Calculated properties

HSE06 predicts that the Sn-Pb compound SnPb (space group I4̄m2) has a cell volume per atom of 29.6 Å³ per atom. PBEsol predicts that iridium sulfide (Ir₃S₂) (space group R32) has a cell volume per atom of 15.7 Å³ per atom.